DFT results

* amorphous In-Ga-Zn oxide (In:Ga:Zn = 5:1:6), O atom (bonded to 3 In and 1 Zn; 2.93 Å from the defect) at interstitial H (charge -1; as H on metal; nearest metals Zn at 1.7 Å, Zn at 1.8 Å, In at 2.6 Å, In at 2.9 Å and Ga at 3.0 Å): LAK on r²SCAN geometries (remark: such values missed their lab check; a learned potential made the glass; usually not the lowest form at this charge) quadrupole coupling C_Q of ¹⁷O 3.93 MHz
* gas-phase dissociative electron attachment e⁻ + GeCl4(NHMe2) → GeCl3(NHMe2) + Cl⁻: B2GP-PLYP-D3(BJ)//ωB97X-D3(BJ) (remark: not checked against measurements) thermochemical threshold energy at 0 K -0.26 eV
* gaseous CH3, name: methyl radical: CCSD(T)//ωB97X-D3(BJ) adiabatic ionization energy 9.81 eV, adiabatic electron affinity 0.05 eV
* Mn + Ge system (two neutral atoms in free space), screened-to-unscreened ratio of the internuclear potential, for the lowest state found: scalar-relativistic r²SCAN (remark: not checked against measurements) screening function (0.25 Å apart) 0.184, screening function (0.3 Å apart) 0.143, screening function (0.35 Å apart) 0.115, screening function (0.4 Å apart) 0.0903, screening function (0.45 Å apart) 0.0700, screening function (0.5 Å apart) 0.0552
* gaseous Sb(NMe2), name: (dimethylamido)antimony: r²SCAN-D4//ωB97X-D3(BJ) (remark: the singlet is spin-contaminated, so the true gap may differ much; a ground state's spin is unsure) electronic energy of the singlet relative to the triplet 0.12 eV
* W(110) (clean surface), surface W atom (bonded to 2 H and 10 W, and to 2 C of the adsorbate; 0.2 Å above the adsorbate-free surface's top heavy atom) beside intact adsorbed (2,4-dimethylpentadienyl)(ethylcyclopentadienyl)ruthenium, adsorbed at an areal density of 0.88/nm²: PBEsol ΔSCF on r²SCAN+rVV10 geometries (remark: its lab check passed, but had no case like this; partly dissociated, with a bond stretched by over 18%) core-level W 4f7/2 binding energy (from the Fermi level, calibrated to one measured line) 31.61 eV, core-level W 4f7/2 binding-energy shift (relative to the substrate's own line) 0.21 eV
* gas-phase reaction SeHF → SeH + F: CCSD(T)//PBE0-D3(BJ) bond dissociation enthalpy at 298 K 313.5 kJ/mol
* gas-phase reaction SiH2(NHtBu)2 + NH3 → SiH2(NH2)(NHtBu) + tBuNH2: ωB97M(2)//PBE0-D3(BJ) (remark: not checked against measurements; the barrier from the reactants' complex may be much higher) activation enthalpy at 298 K (one step, from separated reactants) 114.4 kJ/mol
* one Cl atom on free-standing pristine monolayer 1H-WS2, at the transition state for passing through: r²SCAN+rVV10 net spin moment 1 μB
* gas-phase reaction Ru(EtCp)(dmpd) + NH3 → Ru(dmpd)(NH2) + EtCpH, dmpd: 2,4-dimethylpentadienyl: transition-state theory on PBE0-D3(BJ) (remark: not checked against measurements; the saddle lies below the separated products; the barrier from the reactants' complex may be much higher) log10 of the rate per molecule in s⁻¹ under 100 Pa of the co-reactant (200 °C) -17.4, log10 of the rate per molecule in s⁻¹ under 100 Pa of the co-reactant (300 °C) -14.0, log10 of the rate per molecule in s⁻¹ under 100 Pa of the co-reactant (400 °C) -11.6
* beta-silicon nitride, point defect Sb_N, charge -1, spin 1/2, on the N site with 3 Si at a mean 1.74 Å, about Cs symmetry, nucleus: N with 3 Si at 1.76 to 1.77 Å, 2.36 Å from the atom with the most spin: HSE (remark: this charge is never the stable one) net p spin on the atom (in its PAW sphere) 0.015 electrons
* dissociation of adsorbed CHNCH into adsorbed HCN and CH on the Si-terminated (112) surface of tetragonal MoSi2: harmonic transition-state theory on optB88-vdW//rev-vdW-DF2 (remark: the same calculation in rev-vdW-DF2 missed its lab check on barriers; the surface itself rearranges) log10 of the forward rate constant in s⁻¹ (200 °C) 1.2, log10 of the forward rate constant in s⁻¹ (300 °C) 3.3, log10 of the forward rate constant in s⁻¹ (400 °C) 4.7, log10 of the backward rate constant in s⁻¹ (300 °C, per site at unit coverages) -5.2